{"compound": "Hf3GaN2", "space_group": "P63/mmc, hexagonal", "system": "phosphorus-on-nitrogen substitution (PN), sublattice concentration 1/16", "method": "PET-OMat-S (machine-learned potential)", "substitution energy [eV]": 2.97}
{"compound": "Co2Ag3Al3", "space_group": "Cm, monoclinic", "method": "r²SCAN", "remark": "doubtful", "volume [Å³/atom]": 14.4}
{"compound": "Y6Zn5Al", "space_group": "Cmmm, orthorhombic", "system": "(010) facet, 7.5-Å-thick slab", "method": "HSE", "work function [eV]": 3.64}
{"compound": "CsGaP", "space_group": "Immm, orthorhombic", "system": "(100) facet, 7.7-Å-thick slab", "method": "r²SCAN", "ionization potential [eV]": 3.72}